DFT results

amorphous Al2O3 bearing 7.2 OH groups per square nanometer, surface Al atom (bonded to 4 O, and to N of the adsorbate; 1.5 Å below the adsorbate-free surface's top heavy atom) beside intact adsorbed NH, coverage 0.90 × 10¹⁴ cm⁻²
functional: r2SCAN ΔSCF on r2SCAN+rVV10 geometries
remark: one small patch, and a learned potential made the glass; the surface is metastable, as it has a lower form; at best metastable, as a reacted form is lower; a bond of the surface opens
ΔBE(Al 2p3/2) vs. the substrate peak: 0.74 eV
Al 2p3/2 initial-state shift vs. the substrate line: 0.36 eV
relaxation contribution to the Al 2p3/2 chemical shift with respect to the substrate peak: 0.38 eV

polar orthorhombic (Pca2_1) HfO2, Si on 3.12% of cation sites, uncompensated O vacancies on 3.12% of O sites, cell and ions relaxed to zero stress, single Hf31SiO62 SQS cell, single-domain state, 1 along the long axis, 3 along P measured from the fluorite phase
functional: r2SCAN+rVV10
remark: not checked against measurements
e33: -1.59 C/m2
e31: -1.40 C/m2
e32: -1.24 C/m2
e15: -0.20 C/m2
e24: 0.76 C/m2

single K adatom on a free-standing pristine 1T-PtSe2 monolayer
functional: HSE06+rVV10 on r2SCAN+rVV10 geometries
remark: the same calculation in r2SCAN+rVV10 missed its lab check; may not be converged
saddle-point energy for permeation relative to the free atom: 2.96 eV

tetragonal (P42/nmc) Hf0.5Zr0.5O2 doped with 12.5 at.% Ce (cation basis), film constrained in plane to the (111) net of the polar phase, biaxially strained by +2%, own lowest-energy orientation, alloy modeled by one Hf14Zr14Ce4O64 SQS
functional: r2SCAN+rVV10
remark: the tetragonal cell is distorted, and is tetragonal only on average
mean Bader net atomic charge on cerium: 2.41 e
mean Bader net atomic charge on hafnium: 2.73 e
mean Bader net atomic charge on zirconium: 2.70 e
mean Bader net atomic charge on oxygen: -1.34 e